Simulation summary

According to N12, the Rh-Co compound RhCo3 (No. 123) has a lowest optical phonon at the zone centre (negative if imaginary) of 151.8 cm⁻¹. According to r2SCAN, a (110) film of Ir2ZnAl (about 13 Å thick, with Sc for the outermost Ir) (remark: doubtful) has a density of states within about 0.2 eV of the Fermi level of 0.496 states/eV per atom. At the PET-OMat-S (machine-learned potential) level, the Ta-Ti-Rh-Cu compound Ta3TiRh4Cu16 (No. 215) shows a formation energy of -0.12 eV/atom. According to r²SCAN+D3(BJ), hexagonal W2N3 has a volume of 11.1 Å³/atom. At the LDA level, Sn2ZrTiO6 (I4mm) shows a hole mass (harmonic mean over directions) of 0.473 m_e. According to r2SCAN, the neutral point defect V_N (next to 3 Ge and 1 Sn) in SnGe4SiN8 (No. 216) (28-atom supercell) has a mean outward shift of the defect site's first shell of neighbours of -0.029 Å and a largest shift of a host atom of 0.343 Å. According to HSE06, Ca2LaRh (Cmcm) has a density of states within about 0.2 eV of the Fermi level of 0.500 states/eV per atom. According to vdW-DF2, the point defect C_As (site 3 of 4) in InGa2As3 (indium gallium arsenide) (No. 25) (x_C = 16.7%) has a calculated gap between filled and empty levels of 0.000 eV.